1. Cl substituting for Mo at the coincidence interface of tetragonal MoSi2(110) with Ti(0001), most stable site, one solute atom per 0.71 nm², matched at 4:9 surface cells, rotated by 0.1°, Ti strained by 2.8% and 2.5%: r2SCAN meta-GGA (remark: an idealized interface, with no sites tried inside the Ti) d_min(Cl-Si) at the Cl solute 2.44 Å, d_min(Cl-Ti) at the Cl solute 2.50 Å, d_min(Cl-Mo) at the Cl solute 2.57 Å, site volume of the Cl solute from Voronoi tessellation 16.3 Å^3
2. Cl_W substitutional defect at the (103) symmetric [010]-tilt grain boundary in C11b WSi2, most favorable segregation site, 1 solute per 1.00 nm²: r2SCAN meta-GGA d_min(Cl-Si) at the Cl solute 2.14 Å, Bader charge on the Cl solute atom -1.10 e, site volume of the Cl solute from Voronoi tessellation 14.3 Å^3
3. substitutional Cl on Ti sites at the (011) twin boundary of C54-TiSi2, most stable site, one solute atom per 1.13 nm², with a the shortest axis and c the longest: r2SCAN meta-GGA d_min(Cl-Si) at the Cl solute 2.32 Å, d_min(Cl-Ti) at the Cl solute 2.51 Å, Bader charge on the Cl solute atom -0.78 e, site volume of the Cl solute from Voronoi tessellation 17.2 Å^3
4. Cl substituting for Al at the NiAl(110)/Si-terminated 3C-SiC(111) coincidence interface, lowest-energy site, one solute atom per 1.16 nm², 10:14 surface unit cell match, twist angle 10.9°, SiC strain 1.4% and -0.6%: r2SCAN meta-GGA (remark: an idealized interface, with no sites tried inside the SiC) d_min(Cl-Si) at the Cl solute 2.13 Å, d_min(Cl-Ni) at the Cl solute 2.33 Å, Bader charge on the Cl solute atom -0.81 e, magnetic moment of the Cl solute (Hirshfeld) 0.00 μB, site volume of the Cl solute from Voronoi tessellation 15.8 Å^3
5. Cl substituting for Ni at the Σ5 (310)[001] symmetric tilt grain boundary in fluorite NiSi2, most stable site, one solute atom per 0.92 nm²: r2SCAN meta-GGA d_min(Cl-Si) at the Cl solute 2.27 Å, d_min(Cl-Ni) at the Cl solute 3.13 Å, Bader charge on the Cl solute atom -0.80 e, site volume of the Cl solute from Voronoi tessellation 18.0 Å^3
6. Cl occupying Mo sites at the coincidence-lattice interface of tetragonal MoSi2(110) against N-terminated TiN(111), lowest-energy site, one solute atom per 0.71 nm², 4:9 surface unit cell match, twist angle 0.1°, TiN strain 0.9% and 0.6%: r2SCAN meta-GGA (remark: an idealized interface, with no sites tried inside the TiN) d_min(Cl-Si) at the Cl solute 2.09 Å, d_min(Cl-Mo) at the Cl solute 2.45 Å, d_min(Cl-N) at the Cl solute 2.51 Å, Bader charge on the Cl solute atom -0.81 e, site volume of the Cl solute from Voronoi tessellation 15.7 Å^3
7. Cl at the Cu(111)/3C-SiC(111) coincidence interface with Si-terminated SiC, lowest-energy site, one solute atom per 0.72 nm², 13:9 surface unit cell match, twist angle 13.9°, SiC strain -1.4% and -1.4%: r2SCAN meta-GGA (remark: an idealized interface, with no sites tried inside the SiC) d_min(Cl-Si) at the Cl solute 2.16 Å, d_min(Cl-Cu) at the Cl solute 2.63 Å, Bader charge on the Cl solute atom -0.78 e, magnetic moment of the Cl solute (Hirshfeld) 0.00 μB, site volume of the Cl solute from Voronoi tessellation 14.3 Å^3